First-principles data

amorphous InGaZnO4 with a surface OH concentration of 6.9 per nm², reaction O-TaCl4* + H2O → O-TaCl3(OH)* + HCl (co-reactant's ligand exchange; following O-H* + TaCl5 → O-TaCl4* + HCl; the grafted Ta is bonded to one O and one OH of the surface), 1.16 nm² supercell by r2SCAN+rVV10 (remark: this method missed its lab check on barriers; a higher saddle may lie on the way; one patch of a glass that a learned potential made; other bonds change too) -> forward reaction barrier from the adsorbed state 1.29 eV, overall activation energy, largest rise from any state to a later one, with desorption included 1.32 eV
amorphous SiO2 (low density), one He atom, at the migration bottleneck of one glass model, inside a ring with 9 Si and 9 O members, centred 2.86 Å from the nearest atom before gas insertion, tightest contact 2.88 Å from guest He to host O by r2SCAN+rVV10 (remark: the glass is a bond-switching model) -> diffusion jump length λ 3.5 Å, Δr_max of the glass atoms (initial to final state of the jump) 0.0 Å, single-hop migration barrier from the shallower site (coarser settings) 0.01 eV, single-hop migration barrier from the deeper site (coarser settings) 0.03 eV